When alpha-tin monoxide (space group P4/nmm) (biaxially strained by -2.25% in the (001) plane, cell otherwise fixed) is calculated with LDA (VWN), the density of states N(E) averaged over approximately EF ± 0.2 eV is 0.067 states/eV per atom.